Computed values

According to r2SCAN meta-GGA, CuCl (Fm-3m) has a ρ of 5.00 g cm⁻³ and an energy above the convex hull of competing phases of 198 meV atom⁻¹. In experiments on CuCl (cubic, F-43m), the density is 4.14 g/cm³ (298 K).

At the r2SCAN meta-GGA level, La6Mg2Ag (P-62m) shows a ρ of 5.66 g cm⁻³ and a cohesive energy per atom of 3.40 eV/atom.

According to r2SCAN+rVV10, ClIPd (P21/c, #14) has a ρ of 5.46 g cm⁻³, an energy above the convex hull of competing phases of 3 meV atom⁻¹ and a cohesive energy per atom of 2.89 eV/atom.

According to r2SCAN+U, F5Li5Mn2O2 (I4/mmm, #139) has a ρ of 3.48 g cm⁻³ and an energy above the convex hull of competing phases of 47 meV atom⁻¹.

According to r2SCAN meta-GGA, lithium tetrafluoroaluminate (LiAlF4) (I-4m2, #119) has a ρ of 2.77 g cm⁻³, an energy above the convex hull of competing phases of 23 meV atom⁻¹ and a cohesive energy per atom of 5.08 eV/atom.

According to r2SCAN meta-GGA, the Li-Pd-In compound LiPd4In3 (Im-3m, #229) has a ρ of 9.70 g cm⁻³, an energy above the convex hull of competing phases of 4 meV atom⁻¹, a cohesive energy per atom of 3.75 eV/atom and an electronic density of states at the Fermi level N(E_F) of 0.34 per eV per atom.

At the r2SCAN+rVV10 level, Tl2MoO4 (P212121) shows a ρ of 7.12 g cm⁻³ and a cohesive energy per atom of 4.83 eV/atom.

According to DFT-LDA, the palladium bismuth antimonide PdBiSb (I4/mmm, #139) has a ρ of 10.07 g cm⁻³ and an electronic density of states at the Fermi level N(E_F) of 0.51 per eV per atom.

According to r2SCAN+rVV10, the potassium tantalum telluride KTaTe2 (R3m, #160) has a ρ of 7.15 g cm⁻³, an energy above the convex hull of competing phases of 97 meV atom⁻¹ and a cohesive energy per atom of 4.22 eV/atom.

At the r2SCAN+U level, layered lithium cobalt oxide shows a ρ of 5.10 g cm⁻³ and an energy above the convex hull of competing phases of -58 meV atom⁻¹. When LiCoO2 (R-3m) is measured, the density is 5.1 g/cm³ (α-NaFeO2 type, theoretical (X-ray) density).

At the r2SCAN+rVV10 level, the potassium lithium telluride KLiTe (P4/nmm, #129) shows a ρ of 3.25 g cm⁻³, an energy above the convex hull of competing phases of -68 meV atom⁻¹ and a cohesive energy per atom of 2.94 eV/atom.

At the r2SCAN+rVV10 level, the cesium copper fluoride CsCuF4 (I4/mcm, #140) shows a ρ of 4.06 g cm⁻³, an energy above the convex hull of competing phases of 85 meV atom⁻¹ and a cohesive energy per atom of 3.57 eV/atom.